Simulation summary

Q: What does r²SCAN give for NaBa4B3N6 in Im-3m, #229?
A: The occupation n_5p per Ba atom is 6.0, the mean energy of the filled barium 5p states measured from the valence band edge is -11.92 eV, the occupation n_2p per B atom is 1.6, the mean energy of the filled boron 2p states measured from the valence band edge is -2.92 eV, the occupation n_2p per N atom is 4.5 and the mean energy of the filled nitrogen 2p states measured from the valence band edge is -2.17 eV.

Task: estimate the r2SCAN+rVV10 result for Ho2(CO3)(OH)4 in P21/c.
Answer: occupation n_5d per Ho atom 1.2, mean energy of the filled holmium 5d states measured from the valence band edge -2.87 eV, occupation n_1s per H atom 0.3, mean energy of the filled hydrogen 1s states measured from the valence band edge -5.08 eV, occupation n_2p per C atom 1.4 and mean energy of the filled carbon 2p states measured from the valence band edge -5.67 eV

Q: What does r²SCAN give for the lead vanadium selenide PbV4Se8 in C2/m, #12?
A: The occupation n_6s per Pb atom is 1.9, the occupied Pb 6s band centre relative to E_F is -7.76 eV, the occupation n_6p per Pb atom is 1.5, the occupation n_3d per V atom is 3.7, the occupied V 3d band centre relative to E_F is -2.08 eV and the occupation n_4p per Se atom is 4.5.

Task: estimate the r²SCAN result for Sc8C3O3N in R-3m, #166.
Answer: occupation n_3d per Sc atom 1.6, occupied Sc 3d band centre relative to E_F -3.16 eV, occupation n_2p per C atom 3.5, occupied C 2p band centre relative to E_F -2.35 eV, occupation n_2p per O atom 5.0 and occupied O 2p band centre relative to E_F -5.81 eV

Task: estimate the r2SCAN+rVV10 result for Ba2La4Sb3O2 in I4/mmm, #139.
Answer: occupation n_5p per Ba atom 5.9, occupied Ba 5p band centre relative to E_F -14.34 eV, occupation n_5d per La atom 1.9, occupied La 5d band centre relative to E_F -2.66 eV, occupation n_4f per La atom 0.2 and occupied La 4f band centre relative to E_F -2.71 eV

Q: What does r2SCAN+U give for K2Pu3O8(SeO3)2 in P-1, #2?
A: The occupation n_3p per K atom is 6.0, the mean energy of the filled potassium 3p states measured from the valence band edge is -11.67 eV, the occupation n_6d per Pu atom is 1.6, the mean energy of the filled plutonium 6d states measured from the valence band edge is -3.72 eV, the occupation n_5f per Pu atom is 4.8 and the mean energy of the filled plutonium 5f states measured from the valence band edge is -2.05 eV.

Q: What does r2SCAN+U+rVV10 give for TlMnSn2Cl8 in P-1?
A: The occupation n_6s per Tl atom is 2.0, the mean energy of the filled thallium 6s states measured from the valence band edge is -3.17 eV, the occupation n_6p per Tl atom is 0.7, the occupation n_3d per Mn atom is 5.1, the mean energy of the filled manganese 3d states measured from the valence band edge is -3.90 eV and the occupation n_5s per Sn atom is 1.9.

Q: What does r²SCAN give for the iron silicide FeSi2 in Fm-3m, #225?
A: The occupation n_3d per Fe atom is 7.2, the occupied Fe 3d band centre relative to E_F is -2.00 eV, the occupation n_3p per Si atom is 2.7 and the occupied Si 3p band centre relative to E_F is -4.45 eV.

Q: What does r2SCAN+rVV10 give for C16H15ClN2O2S in P-1, #2?
A: The occupation n_2p per C atom is 2.7, the mean energy of the filled carbon 2p states measured from the valence band edge is -4.60 eV, the occupation n_1s per H atom is 0.6, the mean energy of the filled hydrogen 1s states measured from the valence band edge is -5.50 eV, the occupation n_2p per O atom is 4.8 and the mean energy of the filled oxygen 2p states measured from the valence band edge is -3.78 eV.

Q: What does r2SCAN+U give for BaNi(PO4)2 in C2/m?
A: The occupation n_5p per Ba atom is 6.0, the mean energy of the filled barium 5p states measured from the valence band edge is -10.22 eV, the occupation n_3d per Ni atom is 7.9, the mean energy of the filled nickel 3d states measured from the valence band edge is -4.15 eV, the occupation n_3p per P atom is 1.0 and the mean energy of the filled phosphorus 3p states measured from the valence band edge is -5.00 eV.

Q: What does r2SCAN+rVV10 give for CsYGeSe3 in P21/m?
A: The occupation n_5p per Cs atom is 6.0, the mean energy of the filled cesium 5p states measured from the valence band edge is -8.57 eV, the occupation n_4d per Y atom is 1.8, the occupation n_4s per Ge atom is 1.7, the mean energy of the filled germanium 4s states measured from the valence band edge is -7.19 eV and the occupation n_4p per Ge atom is 2.1.

Q: What does r²SCAN give for the Ba-Sr compound Ba4Sr3 in P6/mmm, #191?
A: The occupation n_5p per Ba atom is 6.0 and the occupied Ba 5p band centre relative to E_F is -14.94 eV.

Q: What does r²SCAN give for the calcium rhodium phosphide Ca2Rh3P3 in Pmmn, #59?
A: The occupation n_4d per Rh atom is 8.4, the occupied Rh 4d band centre relative to E_F is -3.17 eV, the occupation n_3p per P atom is 3.8 and the occupied P 3p band centre relative to E_F is -4.63 eV.

Task: estimate the r2SCAN+U result for ZnFe2(AsO4)2(OH)2 in P2_1/c, #14.
Answer: occupation n_4s per As atom 0.5, mean energy of the filled arsenic 4s states measured from the valence band edge -8.73 eV, occupation n_4p per As atom 1.1, mean energy of the filled arsenic 4p states measured from the valence band edge -4.69 eV, occupation n_2p per O atom 5.1 and mean energy of the filled oxygen 2p states measured from the valence band edge -2.63 eV

Q: What does r2SCAN+U give for K2Cu3Zn(PO4)3F in P21/m?
A: The occupation n_3p per P atom is 1.1, the mean energy of the filled phosphorus 3p states measured from the valence band edge is -5.05 eV, the occupation n_2p per O atom is 5.1, the mean energy of the filled oxygen 2p states measured from the valence band edge is -2.87 eV, the occupation n_2p per F atom is 5.7 and the mean energy of the filled fluorine 2p states measured from the valence band edge is -3.69 eV.

Task: estimate the r²SCAN result for the Mg-Ag-Sn compound MgAg6Sn2 in P4_2/mnm, #136.
Answer: occupation n_4d per Ag atom 9.8, occupied Ag 4d band centre relative to E_F -5.18 eV, occupation n_5s per Sn atom 1.7, occupied Sn 5s band centre relative to E_F -7.61 eV, occupation n_5p per Sn atom 3.5 and occupied Sn 5p band centre relative to E_F -3.29 eV

Task: estimate the r²SCAN result for the palladium rhodium telluride Pd2RhTe4 in C2/m, #12.
Answer: occupation n_4d per Pd atom 9.2, occupied Pd 4d band centre relative to E_F -3.45 eV, occupation n_4d per Rh atom 8.4, occupied Rh 4d band centre relative to E_F -2.78 eV, occupation n_5s per Te atom 1.8 and occupied Te 5s band centre relative to E_F -11.96 eV

Task: estimate the r²SCAN result for La3Ga2Sn2 in Immm.
Answer: occupation n_4p per Ga atom 2.2, occupied Ga 4p band centre relative to E_F -2.64 eV, occupation n_5s per Sn atom 1.2, occupied Sn 5s band centre relative to E_F -7.51 eV, occupation n_5p per Sn atom 2.8 and occupied Sn 5p band centre relative to E_F -2.22 eV

Q: What does r²SCAN give for the Ba-Pd-Ag-Au compound Ba8PdAgAu2 in P2/m, #10?
A: The occupation n_5d per Au atom is 9.8 and the occupied Au 5d band centre relative to E_F is -4.89 eV.

Q: What does r²SCAN give for Sr2Ti2SbAsOF2 in I4mm, #107?
A: The occupation n_2p per F atom is 5.8 and the mean energy of the filled fluorine 2p states measured from the valence band edge is -6.42 eV.

Task: estimate the r²SCAN result for the magnesium platinum oxide Mg2Pt3O8 in C2/m, #12.
Answer: occupation n_5d per Pt atom 7.6, mean energy of the filled platinum 5d states measured from the valence band edge -4.04 eV, occupation n_2p per O atom 5.0 and mean energy of the filled oxygen 2p states measured from the valence band edge -4.17 eV

Task: estimate the r2SCAN+rVV10 result for CsTlSb in P-1.
Answer: occupation n_5p per Cs atom 5.9, occupied Cs 5p band centre relative to E_F -10.03 eV, occupation n_6s per Tl atom 1.8, occupied Tl 6s band centre relative to E_F -5.86 eV, occupation n_6p per Tl atom 1.6 and occupation n_5s per Sb atom 1.7

Q: What does r²SCAN give for ordered La3In0.8Al0.2 in P4/mmm, #123?
A: The occupation n_5p per In atom is 2.1, the occupied In 5p band centre relative to E_F is -1.20 eV, the occupation n_3p per Al atom is 2.1 and the occupied Al 3p band centre relative to E_F is -1.18 eV.

Q: What does r²SCAN give for Sc2CoSb in P21/m?
A: The occupation n_5p per Sb atom is 4.0 and the occupied Sb 5p band centre relative to E_F is -3.43 eV.

Q: What does r2SCAN+rVV10 give for K2SiO2(OH)2·5H2O in P21?
A: The occupation n_3p per K atom is 6.0, the mean energy of the filled potassium 3p states measured from the valence band edge is -10.91 eV, the occupation n_1s per H atom is 0.4, the mean energy of the filled hydrogen 1s states measured from the valence band edge is -6.43 eV, the occupation n_3p per Si atom is 0.9 and the mean energy of the filled silicon 3p states measured from the valence band edge is -3.80 eV.

Task: estimate the r²SCAN result for the indium aluminum tin sulfide InAl2SnS6 in C2/c, #15.
Answer: occupation n_5s per In atom 0.9, occupied In 5s band centre relative to E_F -7.30 eV, occupation n_5p per In atom 1.5, occupation n_3p per Al atom 1.6, occupation n_5s per Sn atom 1.5 and occupied Sn 5s band centre relative to E_F -6.67 eV

Task: estimate the r²SCAN result for the zirconium gold carbide Zr3AuC2 in P6_3/mmc, #194.
Answer: occupation n_4d per Zr atom 2.9, occupation n_5d per Au atom 9.6, occupied Au 5d band centre relative to E_F -4.88 eV, occupation n_2p per C atom 3.3 and occupied C 2p band centre relative to E_F -3.05 eV

Q: What does r2SCAN+U give for Ce2Ge3O9 in P-1, #2?
A: The occupation n_4p per Ge atom is 0.9, the mean energy of the filled germanium 4p states measured from the valence band edge is -6.91 eV, the occupation n_2p per O atom is 4.9 and the mean energy of the filled oxygen 2p states measured from the valence band edge is -4.97 eV.

Task: estimate the r²SCAN result for the Y-Pd-Ga compound Y2Pd4Ga5 in Fmmm, #69.
Answer: occupation n_4p per Ga atom 2.3 and occupied Ga 4p band centre relative to E_F -3.46 eV

Q: What does r2SCAN+rVV10 give for C8H14ClN3O4S in P2_1, #4?
A: The occupation n_2p per N atom is 3.4, the mean energy of the filled nitrogen 2p states measured from the valence band edge is -5.99 eV, the occupation n_3p per S atom is 4.0, the mean energy of the filled sulfur 3p states measured from the valence band edge is -2.06 eV, the occupation n_3p per Cl atom is 5.7 and the mean energy of the filled chlorine 3p states measured from the valence band edge is -1.38 eV.

Q: What does r2SCAN+rVV10 give for ordered K0.5Na0.5PbBr3 in R3, #146?
A: The occupation n_3p per K atom is 6.0, the mean energy of the filled potassium 3p states measured from the valence band edge is -12.49 eV, the occupation n_6s per Pb atom is 2.0, the mean energy of the filled lead 6s states measured from the valence band edge is -6.71 eV, the occupation n_6p per Pb atom is 1.4 and the occupation n_4p per Br atom is 5.5.

Task: estimate the r²SCAN result for the yttrium zinc indium germanide Y3ZnIn3Ge2 in P-62m, #189.
Answer: occupation n_5p per In atom 2.3, occupied In 5p band centre relative to E_F -3.55 eV, occupation n_4s per Ge atom 1.3, occupied Ge 4s band centre relative to E_F -8.89 eV, occupation n_4p per Ge atom 3.0 and occupied Ge 4p band centre relative to E_F -2.93 eV